With DFT (PBEsol), we obtain for Pt4Au (110) (I4/m) (slab thickness = 13.3 Å) a surface energy of 2.31 J m⁻².
Calculations on a neutral tellurium-on-selenium antisite defect (Te_Se) (site 2 of 4) in a sheet of Hf2PtSe4Te2 (relative to the pure elements, supercell of 27 atoms) with hybrid DFT (HSE06) yield a formation enthalpy of 0.68 eV.
With hybrid DFT (HSE06), we obtain for Cu substituting for Bi in rhombohedral BiAlO3 (R3c) (1 in 8) (remark: doubtful: the result may have an error that comes from the set-up or the analysis) an average bond length at the dopant site (6 nearest neighbors) of 2.191 Å.
Calculations on Al3BN2P2 (P3m1) with HSE12s yield a computed VBM–CBM gap of 0.00 eV.
Calculations on Cu2GeS2Te (100) (Imm2) (slab thickness = 5.9 Å) with hybrid DFT (HSE06) yield a computed VBM–CBM gap of 0.00 eV.
With hybrid DFT (HSE06), we obtain for Ta2FeB2 (P4/mbm) a mean density of states in a window of roughly ±0.4 eV centred on EF of 0.230 states/eV per atom, a spin polarization P close to the Fermi level of -3.89 % and a maximum atom-resolved spin moment of 2.630 Bohr magnetons.
With DFT (LDA), we obtain for Ti4ZnGeC2 (11-20) (P-6m2) (slab thickness = 7.6 Å) a computed VBM–CBM gap of 0.00 eV.
Calculations on BaLaAu4 (P6/mmm) with MACE-MPA-0 (machine-learned potential) yield a lowest Γ-point phonon frequency excluding acoustic modes (imaginary reported as negative) of 37.28 1/cm.
Calculations on SrAu5Zn (100) (I-4m2) (slab thickness = 7.1 Å) with hybrid DFT (HSE06) (remark: doubtful: it includes the strain energy of another functional's geometry) yield a surface energy of 0.81 J m⁻².
With PBEsol+U, we obtain for a manganese-for-magnesium substitution (Mn_Mg) (5-fold site) in Mg3BN3 (P4/mmm) (1-in-24 replacement) a total magnetic moment per cell of 5.001 Bohr magnetons and a maximum atom-resolved spin moment of 4.398 Bohr magnetons.
With DFT (r2SCAN), we obtain for Nb3Hf2VGeSi2 (Amm2) a density ρ of 8.912 g/cc, an average nearest-neighbor distance of 2.585 Å, an a-axis lattice constant of 3.514 Å, a b of 12.27 Å, a unit cell dimension c of 7.045 Å and an average distance from Hf to its 12 nearest neighbors of 2.959 Å.
With MACE-MPA-0 (machine-learned potential), we obtain for a nickel-for-palladium substitution (Ni_Pd) (site 1 of 3) in Pd3CuSe6 (R3) (1-in-12 replacement) a substitution energy E_sub of 0.06 eV.